DFT results

ωB97M-V//ωB97X-D3(BJ) gives gaseous InFBr2 (name: dibromofluoroindium) an energy change on structural relaxation of the cation after vertical ionization of -0.67 eV and an anion relaxation energy (E_relaxed − E_neutral geometry) of -1.19 eV.
PBEsol on HSE06 geometries predicts that an As-on-Al substitution in wurtzite AlN (space group P63mc, #186) (charge -1, spin 1/2, about Cs symmetry, nucleus: Al with 4 N at 1.88 to 1.90 Å, 5.07 Å from the atom with the most spin, mean of 2 alike) (remark: this charge is never the stable one; the isotropic part lacks core polarization) has a ²⁷Al Fermi contact coupling A_iso of 12.3 MHz and a ²⁷Al dipolar hyperfine coupling b (A∥ = a_iso + 2b) of 0.81 MHz.
r2SCAN-D4//ωB97X-D3(BJ) predicts that gaseous PdCp(NH2) (name: amido(cyclopentadienyl)palladium) has a singlet–triplet electronic energy gap (ET − ES) of 0.08 eV.
r2SCAN+rVV10 gives MoOF4 adsorbed on a full inhibitor layer of acetic acid (bound by AcOH → C2H3O2* + ½ H2; 7.4 per nm²), less one molecule per cell, on bare W(110) surface (1.48 nm² surface unit cell) (remark: not checked against measurements; the inhibitors move aside, over an unknown barrier) an energy of molecular adsorption, with negative values meaning bound of -2.13 eV.
r²SCAN predicts that an O atom (bonded to 1 In and 2 Ga; 2.87 Å from the defect) at an O vacancy holding two H (charge +2; as one H on metal and a hydroxyl; the missing O was bonded to 2 Ga and 1 Zn; nearest metals Ga at 1.7 Å, Zn at 1.9 Å, Ga at 2.5 Å, Ga at 3.1 Å and In at 3.5 Å) in amorphous In-Ga-Zn-O (In:Ga:Zn = 1:3:2) (remark: not checked against measurements; a learned potential made the glass; without the cell's charged background, about 0.2 eV higher per unit of positive charge; with the core hole its sign may differ) has an initial-state O 1s core-level binding energy shift relative to the O average in the defect-free film of 0.50 eV and an initial-state O 1s core-level binding energy shift relative to the same atom in the defect-free structure of 0.35 eV.
ωB97M-V//ωB97X-D3(BJ) predicts that gaseous InMe2(py) (name: dimethyl(pyridine)indium) (remark: not checked against measurements) has an AEA (anion consists of loosely bound fragments) of 0.93 eV.
RPBE on rescaled r2SCAN geometries (VASP) gives phosphorus replacing ruthenium at the intrinsic stacking fault on the (111) plane in Ru (space group Fm-3m, #225) (remark: not checked against measurements; the reference site may not be converged) a segregation energy at the site closest to the fault plane (negative = bound) of 0.312 eV and an E_seg at the most stable site near the fault, negative for binding of -0.021 eV.
r²SCAN gives Si dangling bond back-bonded to two N and one O near the Si2N2O/Si(001) interface (3.5 Å into the amorphous Si2N2O from interface 1, total charge 0, reaction: Si• + HCl → Si-Cl + H) (remark: one path at one site in one model; an end point may not be fully relaxed; more than one step, with one saddle converged; the path dips below its start; not checked against measurements) a forward reaction barrier of 0.29 eV.